First-principles data

rhombohedral LaAlO3 in R-3c, +1.6% biaxial strain in the (0001) plane | PBE | lattice constant a 5.497 Å | lattice constant c 13.10 Å | density 6.217 g/cm³ | mean distance to the nearest neighbour 2.054 Å | shortest distance from O to its first shell of neighbours 1.942 Å | longest distance from O to its first shell of neighbours 1.942 Å [observed: unstrained LaAlO3 (perovskite, R-3c): density = 6.532 g/cm³ (from unit-cell volume); unstrained LaAlO3 (rhombohedral perovskite, R-3c): a = 3.791 Å (pseudocubic cell)]
In₂GaAlO₆ in P6̄m2 | PBE | energy of formation -1.97 eV per atom
tin tetrachloride in P2/c | PBE (remark: doubtful) | hole mass (harmonic mean over directions) 1.918 m_e
ordered In₀.₅Ga₀.₅N in P4̄m2, +2% uniaxial strain along [100] | PET-OMat-S (machine-learned potential) | volume 13.9 Å³ per atom
ordered Mg₀.₂Zn₀.₈O in C2/m, +0.75% uniaxial strain along [001] | r2SCAN+D4 | volume 9.6 Å³ per atom
HfZrTi₂Si₈ in Cm, -0.5% biaxial strain in the (001) plane | PBE | volume 15.4 Å³ per atom
CdIn4As4Se in R3m | PBE | density 5.319 g/cm³ | mean distance to the nearest neighbour 2.663 Å | lattice constant a 4.377 Å | lattice constant c 53.66 Å | mean distance from the Se site to its 4 nearest neighbours 2.709 Å
ordered Hg₀.₅Zn₀.₅S in P3m1, -1.6% uniaxial strain along [0001] | PW91 | lowest optical phonon at the zone centre (negative if imaginary) 34.79 cm⁻¹